Computed values

We ran PET-OMat-S (machine-learned potential) on orthorhombic WIrO5 (space group Amm2) and found that its compression modulus is 193 GPa.

We ran DFT-LDA on the orthorhombic Mo2W (010) surface (space group Cmmm) (thickness t = 13.2 Å) and found that its mean nearest-neighbor separation is 2.643 angstrom, its geometric slab thickness excluding atomic radii is 10.86 angstrom and its separation of the closest pair of atoms is 2.612 angstrom.

When the monoclinic AlGaInP3 (010) surface (space group Cm) (thickness t = 3.9 Å) is calculated with HSE06@PBE, the electron affinity is 3.41 eV.

When monoclinic SnHfTe3S (space group Pm) is calculated with LAK, the average DOS within approximately ±0.4 eV of the Fermi level is 0.215 states/eV per atom.